{"formula": "RuTl₂", "sg": "I4₁/amd", "xc": "PET-OMat-S (machine-learned potential)", "V/N [Å³ per atom]": 25.0}
{"formula": "CdHgSeTe", "sg": "P3m1", "xc": "DFT (PBEsol)", "crystallographic density Dx [g/cm^3]": 6.871, "avg. NN distance rNN [Å]": 2.684, "lattice constant a [Å]": 4.460, "lattice parameter c [Å]": 7.290, "average distance from the Hg site to its 4 nearest neighbors [Å]": 2.731}
{"formula": "Li₂ZrWO₆", "sg": "R3", "xc": "PET-OMat-S (machine-learned potential)", "V/N [Å³ per atom]": 11.1}
{"formula": "CoNiB₂", "sg": "Pmn2₁", "case": "-1.5% uniaxial strain parallel to [100]", "xc": "DFT (PBE)", "electronic DOS in a window of about ±0.2 eV centered on the Fermi energy [states/eV per atom]": 0.450, "E_strain [meV atom⁻¹]": 1.579, "uniaxial tensile stress (negative in compression) [GPa]": -4.506}